CdIn (No. 187) was studied in r2SCAN, where its wavenumber of the lowest-lying optical phonon at the Brillouin zone centre (negative if imaginary) equals 23.91 1/cm.